Computed values

Within HSE06+D3, tetragonal CuZn2AlTe4 (space group No. 121) is found to have a calculated smallest direct gap of 2.41 eV, a calculated density of 5.64 g/cc and an energy relative to competing phases of 1 meV atom⁻¹.
orthorhombic Mg5Ga2 (space group No. 72) was studied in r2SCAN, where its intermediate principal plasma energy normalized to the largest equals 0.96, its solar absorptance of a flat surface equals 28 %, its luminous transmittance in daylight (10 nm film) equals 11 %, its localized surface plasmon resonance quality factor −ε1/ε2 at 633 nm equals 0.65, its reflectivity at 633 nm equals 76 % and its reflectivity difference ΔR between polarisations at λ = 633 nm equals 4 points.
orthorhombic KNb3O8 (space group No. 59) was studied in HSE06, of the electrons alone, at long wavelengths, where its birefringence equals 0.224 and its refractive index (RI) equals 1.873.
trigonal Cu2InAlO4 (space group No. 164) was studied in strained cells' stresses (r2SCAN), where its P-wave modulus M as provided to AMSET equals 227 GPa.